Simulation summary

formula & symmetry & theory & net moment [μB per atom] \\
\hline
Hg3In & Pm-3m & PBEsol & 0.0 \\